Calculated properties

compound; symmetry; case; method; lattice thermal conductivity (k_L) [W/mK]; κ_L (isotopically pure) [W/mK]; lattice thermal conductivity of a polycrystal with 100 nm grains [W/mK]; lattice thermal diffusivity [mm²/s]; isochoric heat capacity Cv [MJ/(m³ K)]; anharmonic phonon linewidth as a percentage of phonon frequency (weighted by heat capacity)
BaSn3O4; P-62c; at 600 K; r²SCAN; 1.8; 1.8; 1.4; 0.89; 2.03; 6.0
Sr3MoO6; R-3; at 600 K; r²SCAN; 2.8; 2.8; 2.1; 1.1; 2.45; 5.7
AlScCaSiO₆; No. 14; T = 600 K; r²SCAN; 3.2; 3.2; 2.9; 1.0; 3.15; 3.3
monoclinic β-molybdic anhydride; -; T = 300 K; r²SCAN; 5.2; 5.2; 4.6; 2.3; 2.21; 2.4